crystal  symmetry  functional  remark  net magnetic moment μ [Bohr magnetons per atom]
monoclinic As2Ga2Zn  Pm  r2SCAN+rVV10  -  0.0
marcasite-type iron diselenide  -  GGA-PBEsol  -  0.0
tetragonal GeO6Sn2  P4_2/mnm  r2SCAN+rVV10  -  0.0
tetragonal Ir2O6Si  P4_2/mnm  r²SCAN  -  0.0
Mn2PdBi2  P3m1  r2SCAN+rVV10  -  0.8
tetragonal CNb6  P4/mmm  r²SCAN  -  0.0
monoclinic CaIn2NiO5  C2/m  r2SCAN+U  -  0.0
monoclinic Cu2FP  C2/m  r2SCAN+rVV10  -  0.0
tetragonal Ag2F6K  P4/m  r²SCAN  -  0.0
cubic N4Ti2Zr  Fd-3m  r²SCAN  -  0.0
orthorhombic Co2NbSi  Cmcm  r²SCAN  -  0.0
monoclinic Fe6GaIn7O21  Pm  r2SCAN+U  -  0.0
orthorhombic CrO6RuSr2  Cmc2_1  r²SCAN  -  0.0
orthorhombic Al2O6SiZn  Cmcm  r²SCAN  -  0.0
Mg2VO4  P4122  r²SCAN  the magnetic order is undecided  0.1
monoclinic Cl3FeOZn  P2_1/c  r2SCAN+U+rVV10  -  0.0
monoclinic CaMg15Si8  Pm  r²SCAN  -  0.0
rhombohedral Ca6LiNi3O12  R32  r²SCAN  the magnetic order is undecided  0.1
orthorhombic F7GaPd  Immm  r2SCAN+rVV10  -  0.0
orthorhombic CuFeO6Sc2  Pmmn  r2SCAN+U  -  0.0
monoclinic F2Ru3Se5  Cm  r2SCAN+rVV10  -  0.0
TlCd2AuS4  I4/m  r²SCAN  -  0.0
orthorhombic Co2Cu2Pt  Cmmm  r²SCAN  the magnetic order is undecided  0.0
tetragonal AuHf2V  P4/nmm  r²SCAN  -  0.1
ScGa3N4  P3m1  r²SCAN  -  0.0
triclinic HfPtSe6Te  P1  r²SCAN  -  0.0
6H-BaO3Os  -  r²SCAN  the magnetic order is undecided  0.2
tainiolite-1M (F2KLiMg2O10Si4)  -  r2SCAN+rVV10  -  0.0
triclinic PmSn3U  P-1  r²SCAN  4f moments left out; the magnetic order is undecided  0.7
hexagonal Ba5Pa3Te12  P-62m  r2SCAN+rVV10  the magnetic order is undecided  0.1
palmierite-type tribasic barium phosphate  -  r2SCAN+rVV10  -  0.0
rhombohedral CaH6Y3  R-3m  r2SCANh  -  0.0